First-principles data

Compound	Space group	Case	Method	Remark	Result
tetragonal AsLi2O4Tl	I-42m	-	DFT (r2SCAN)	-	atomic volume 13.3 Å³/atom
tetragonal ordered Ba0.5Sr0.5Mg	P4/mmm	-	hybrid DFT (HSE06)	-	atomic volume 39.8 Å³/atom
monoclinic CN3V4	P2/m	-	DFT (PBEsol)	doubtful: two programs disagree under PBEsol	formation energy per atom -1.05 eV/atom
tetragonal AlCu4GeScTi	P4/mmm	-	hybrid DFT (HSE06)	-	calculated E_g 0.00 eV
tetragonal MoRu2Zr3	P4/mmm	-	DFT (LDA)	doubtful: it includes the strain energy of another functional's geometry	formation energy per atom -0.40 eV/atom
orthorhombic AgAuBaCa	Amm2	-	vdW-DF2	-	electronic DOS in a window of about ±0.2 eV centered on the Fermi energy 0.659 states/eV per atom; average v_F 4.284 10⁵ m/s
Ru4Ni2AlIn5	I4/mmm	-	DFT (PBEsol)	-	c33 251.0 GPa; c44 88.01 GPa; Hill-averaged Poisson ratio 0.312; polycrystalline P-wave velocity 5.160 km/s; S-wave velocity of the polycrystalline material 2.697 km/s; Debye temperature from elastic wave velocities 361.8 K
tetragonal Ag2BePbSe4	I-4	-	AM05	-	formation energy per atom -0.26 eV/atom
CsRbSe2	Pmc21	-	hybrid DFT (HSE06)	-	calculated direct band gap 2.293 eV
ScIn2AlN4	Cmmm	-	SevenNet-0 (machine-learned potential)	-	bulk modulus B_0 191 GPa
Ba2HFI2	P-4m2	on the lattice of Ba2HFBr2	DFT (r2SCAN)	-	min. optical phonon freq. at Γ (imag. as negative) 75.77 cm-1; mean high-frequency relative permittivity 4.219; n_avg (long-wavelength limit, mean over directions) 2.054; signed birefringence (n_ε − n_ω) -0.006
half-Heusler CuMgSb	-	-	PET-OMat-S (machine-learned potential)	-	min. optical phonon freq. at Γ (imag. as negative) 156.3 cm-1
monoclinic HfPt2Se8Sn	P2/m	uniaxial strain ε = +1.2% along [100]	vdW-DF-cx	-	strain energy 0.915 meV per atom; stress along the uniaxial loading direction (positive for tension) 1.040 GPa
orthorhombic NbTa2V2	Amm2	-	DFT (r2SCAN)	-	bulk modulus B_0 189 GPa
tetragonal Mg2ScZn	P4mm	-	PET-OMat-S (machine-learned potential)	without LO-TO splitting	highest Γ-point phonon frequency 236 cm-1
tetragonal Cu2MgSnTe4	I-4	-	DFT (PBEsol)	-	atomic volume 29.3 Å³/atom